Calculated properties

crystal, symmetry, theory, remark, mean atomic volume [Å³/atom]
tetragonal IrRhCoAl3, P4mm, r²SCAN, -, 12.7
orthorhombic Ba2Cu2CoO2SeS, Cmmm, r²SCAN, doubtful: the cell isn't fully relaxed, 17.8